{"formula": "cubic lanthanum germanide La4Ge3", "sg": "I-43d, cubic", "case": "substitutional Si impurity at the Ge site, site fraction 1/12", "xc": "SCAN", "remark": "doubtful: it includes the strain energy of another functional's geometry", "substitution energy [eV]": 0.46}
{"formula": "monoclinic hafnium niobium carbide Hf2Nb3C5", "sg": "C2/m, monoclinic", "case": "substitutional Zr impurity at the Nb site (site 2 of 2), site fraction 1/9", "xc": "r2SCAN", "substitution energy [eV]": -0.74}
{"formula": "Ir2AuZn4", "sg": "Cmmm", "case": "neutral Au vacancy, 28-atom cell", "xc": "HSE06", "electronic density of states near the Fermi level (within about 0.4 eV) [states/eV per atom]": 0.237}
{"formula": "tetragonal Nb-Mo-Ru compound Nb6MoRu", "sg": "I4/mmm, tetragonal", "case": "substitutional Ir impurity at the Ru site, site fraction 1/4", "xc": "HSE06", "electronic density of states near the Fermi level (within about 0.4 eV) [states/eV per atom]": 0.552}
{"formula": "Ba3Au4In2", "sg": "C2/m", "xc": "PET-MAD-S 1.6 (machine-learned potential)", "cell volume per atom [Å³ per atom]": 29.2}
{"formula": "tetragonal RbCuF3 (rubidium copper trifluoride)", "sg": "I4/mcm, tetragonal", "case": "(100) surface plane, 8.8 Å thick layer", "xc": "HSE06", "workfunction [eV]": 6.17}
{"formula": "trigonal potassium niobium bismuth oxide K3Nb2BiO9", "sg": "P-3m1, trigonal", "case": "substitutional Cl impurity at the O site (next to 2 Nb), site fraction 1/18", "xc": "HSE06", "calculated largest energy gap near the Fermi level [eV]": 1.004}
{"formula": "Ti3Cu4Al", "sg": "Pmm2", "case": "Ge substituting for Al, 1 in 4", "xc": "r2SCAN+SOC", "electronic density of states near the Fermi level (within about 0.4 eV) [states/eV per atom]": 0.590}
{"formula": "hexagonal V-Cu compound VCu2", "sg": "P6/mmm, hexagonal", "xc": "rev-vdW-DF2", "electronic density of states near the Fermi level (within about 0.2 eV) [states/eV per atom]": 0.397, "mean carrier speed at the Fermi energy [10⁵ m/s]": 3.743}
{"formula": "monoclinic Cd4S3Se", "sg": "Cm, monoclinic", "xc": "HSE06", "S–neighbour distance averaged over the 4 closest atoms [Å]": 2.561}
{"formula": "cubic Ti-Mo compound Ti3Mo", "sg": "Fm-3m, cubic", "xc": "PET-OMat-S (machine-learned potential)", "cell volume per atom [Å³ per atom]": 16.4}
{"formula": "Ca2Pd", "sg": "P-62m", "case": "(10-10) surface, 13.6 Å film", "xc": "PBEsol", "surface energy [J m⁻²]": 0.55}
{"formula": "monoclinic lithium barium tantalum nitride Li3Ba2TaN4 (001) surface", "sg": "C2/c, monoclinic", "case": "19.2 Å thick layer", "xc": "r2SCAN", "CBM depth below vacuum [eV]": 1.07}
{"formula": "orthorhombic SnGe2Si5", "sg": "Pmm2, orthorhombic", "case": "substitutional As impurity at the Ge site (site 2 of 2), site fraction 1/8", "xc": "r2SCAN", "remark": "doubtful", "substitution energy [eV]": 0.51}
{"formula": "tetragonal gold oxide AuO (110) surface", "sg": "I41/a, tetragonal", "case": "9.6 Å thick layer", "xc": "r2SCAN", "ionization potential [eV]": 6.37}
{"formula": "trigonal VSiC2", "sg": "P3m1, trigonal", "case": "substitutional Bi impurity at the Si site (site 2 of 3), site fraction 1/12", "xc": "vdW-DF-cx", "electronic density of states near the Fermi level (within about 0.4 eV) [states/eV per atom]": 0.378}
{"formula": "monoclinic ZrSe2Br2", "sg": "C2/m, monoclinic", "case": "substitutional Te impurity at the Br site, site fraction 1/12", "xc": "optB86b-vdW", "total spin moment m_s of the cell [Bohr magnetons]": 1, "highest spin magnetic moment among all atomic sites [Bohr magnetons]": 0.350}
{"formula": "tetragonal potassium indium bromide K3InBr4", "sg": "I4/mmm, tetragonal", "xc": "MACE-MPA-0 (machine-learned potential)", "remark": "without LO-TO splitting", "maximum zone-center phonon frequency (no LO-TO splitting) [cm⁻¹]": 108}
{"formula": "tetragonal Rh2Ti2AsP", "sg": "P-4m2, tetragonal", "xc": "PBEsol", "G_VRH [GPa]": 62.31, "VRH Young's modulus [GPa]": 167.7, "ΔE_mix vs. F-43m TiRhAs and F-43m TiRhP [meV atom⁻¹]": 5.048, "Poisson's ratio (Hill)": 0.346, "polycrystalline longitudinal sound velocity [km s⁻¹]": 6.107, "transverse wave speed c_T in a polycrystalline solid [km s⁻¹]": 2.966}
{"formula": "AgCu2Al", "sg": "P4mm", "case": "neutral Cu vacancy (8-fold site), 32-atom cell", "xc": "r2SCAN", "electronic density of states near the Fermi level (within about 0.4 eV) [states/eV per atom]": 0.271}
{"formula": "monoclinic niobium vanadium boride NbV3B4", "sg": "Cm, monoclinic", "xc": "PET-MAD-S 1.6 (machine-learned potential)", "cell volume per atom [Å³ per atom]": 9.7}
{"formula": "tetragonal barium bismuth oxide Ba7Bi3O2", "sg": "I4/mmm, tetragonal", "case": "substitutional W impurity at the Bi site (9-fold site), site fraction 1/6", "xc": "HSE06", "electronic density of states near the Fermi level (within about 0.4 eV) [states/eV per atom]": 0.199}
{"formula": "delafossite CuYO2", "sg": "R-3m, rhombohedral", "case": "substitutional Lu impurity at the Y site, site fraction 1/7", "xc": "SCAN", "calculated largest energy gap near the Fermi level [eV]": 2.957, "calculated energy gap between occupied and unoccupied states [eV]": 2.957, "experimental value": "undoped CuYO2 (phase not stated): optical gap = 3.5 eV"}
{"formula": "rhombohedral titanium gold carbide Ti2Au2C", "sg": "R-3m, rhombohedral", "xc": "LDA", "remark": "doubtful: it includes the strain energy of another functional's geometry", "heat of formation [eV per atom]": -0.62}